{"formula": "Ba3TiSn2O9", "sg": "P-3m1", "xc": "r2SCAN", "effective longitudinal optical phonon frequency [meV]": 69}